DFT results

crystal; system; method; remark; isotropic ¹⁷O hyperfine constant a_iso [MHz]; smallest-magnitude principal value of the ¹⁷O hyperfine tensor [MHz]; intermediate-magnitude principal value of the ¹⁷O hyperfine tensor [MHz]; principal value of A(¹⁷O) with the largest magnitude [MHz]
InGaZnO4 quenched into the amorphous state at 270 K ps⁻¹; "O atom (neighbours Zn at 1.88 Å (which has 4 O), Zn at 1.99 Å (5 O), In at 2.09 Å (6 O), In at 2.21 Å (6 O); 2.34 Å from the defect) at interstitial H (charge 0; as H on metal; nearest metals Zn at 1.8 Å, Ga at 2.0 Å, Zn at 2.7 Å, In at 3.1 Å and Ga at 3.1 Å)"; r²SCAN; "a learned potential made the glass; the structure isn't a minimum in HSE06; this form is never the stable one in HSE06"; -32.0; -13.9; -14.1; -68.1